Computed values

[r2SCAN] Fe3Ni5 (Pmm2), +1% biaxial strain in the (001) plane: density of states within about 0.2 eV of the Fermi energy = 0.872 states/eV per atom, spin polarisation near the Fermi level = -69.67 %, largest atomic spin magnetic moment = 3.002 μB
[PBEsol] orthorhombic Ta2WCN2 (Amm2): density of states within about 0.2 eV of the Fermi energy = 0.058 states/eV per atom